Calculated properties

At the r2SCAN+SOC level, Al₅Pt in No. 140 shows a volume per atom of 16.8 A^3/atom.

According to AM05, MgCaGe in No. 216 has a calculated VBM–CBM gap of 0.67 eV.

At the r²SCAN level, LiNaMoSe4 in I-4 shows an electron effective mass of 1.16 mₑ.

According to TPSS, Ag₂ScSr in No. 123 has an average Fermi velocity of 3.959 10⁵ m/s.

At the r2SCAN+SOC level, SnAuPd₄ in No. 12 (+1.5% uniaxial strain parallel to [001]) shows a volume per atom of 16.1 A^3/atom.

At the GAM level, In₄TlI₅ in No. 71 shows a heat of formation of -0.68 eV/atom.

According to HSE06, Sr2GaAuN in P4/mmm has a calculated VBM–CBM gap of 0.00 eV.

At the PBEsol level, CuAuPd in No. 107 (cell parameters taken from PdAuAg) shows a ρph(300 K) in the ab plane of 4.060 μΩ cm, a phonon resistivity ρph parallel to c at T = 300 K of 4.235 μΩ cm, a total EPC strength λ of 0.180 and an electron mean free path at 300 K of 24.36 nm.

At the PBEsol level, ZnTi₂La in No. 123 shows a C33 of 103.6 GPa, a C44 of 24.62 GPa, an unscreened plasma energy averaged over polarisation directions of 3.450 eV, a Drude plasma frequency for light polarized in the basal plane of 3.822 eV, a product of resistivity and electron mean free path, averaged over directions of 14.67 10⁻¹⁶ Ω m² and a (ρλ)_ab of 12.25 10⁻¹⁶ Ω m².

At the MACE-MPA-0 (machine-learned potential) level, In₃MgO in No. 221 shows an isotropic shear modulus μ (Hill approximation) of 10.69 GPa, a VRH-averaged elastic modulus E of 27.72 GPa, a C11 of 61.01 GPa, a C12 of 3.58 GPa, a C44 of 4.70 GPa and a Poisson's ratio νH in the Hill approximation of 0.297.

According to r²SCAN, CaZnSe2 in R-3m has a hole eff. mass (directional harmonic avg.) of 0.415 mₑ.

Experiment gives ZrSiO4 (amorphous) a band gap of 6.0 eV. At the HISS level, reidite (ZrSiO4) in I41/a shows a calculated VBM–CBM gap of 6.94 eV.

At the HSE06 level, SnGe₂Si₅ in No. 25 (-3.6% equibiaxial strain in (100), other strain components zero) shows a calculated VBM–CBM gap of 0.30 eV.

According to PBEsol, Tl2PtBr4Cl2 in I4/mmm has a highest Γ-point phonon frequency of the simulation cell of 331.4 cm-1.

According to MS-PBEl, BaSrZnO2Br2 in Cm has a calculated VBM–CBM gap of 4.13 eV.

According to PBEsol, MnZn4 in Im-3m (remark: not the ground state) has a density of states N(E) averaged over approximately EF ± 0.4 eV of 0.712 states/eV per atom, a highest Γ-point phonon frequency of the simulation cell of 314.4 cm-1 and a largest single-site spin moment (m_max) of 2.766 μ_B.

According to HSE06, Mg₂NBr in No. 166 has a calculated minimum direct band gap of 3.314 eV.

According to PBEsol, ZnHg₂Cd₂S₅ in No. 8 has a softest optical mode frequency at q = 0 (negative if unstable) of 25.61 cm-1.

At the PET-OMat-S (machine-learned potential) level, Y3FeZn2 in P4/mmm shows an isotropic shear modulus μ (Hill approximation) of 17.80 GPa, a VRH-averaged elastic modulus E of 47.17 GPa, a C11 of 76.64 GPa, a C12 of 23.58 GPa, a C13 of 32.46 GPa and a C33 of 74.90 GPa.

According to PBEsol, NiMo₂W in No. 139 (remark: without LO-TO splitting) has a maximum zone-center phonon frequency (no LO-TO splitting) of 233 cm-1.

At the PBEsol level, scheelite-type YAsO₄ in No. 88 shows a Debye temperature (elastic) of 538.6 K.

According to r²SCAN, Nb₃Ti₄ in No. 166 has a density of states N(E) averaged over approximately EF ± 0.2 eV of 1.372 states/eV per atom.

According to r²SCAN, CdSr₂C₃N₆ in No. 12 has a bulk modulus B of 72 GPa.

According to HSE06, AgYSrTe₃ in No. 63 (cell parameters taken from BaYAgTe₃) has a calculated minimum direct band gap of 1.733 eV.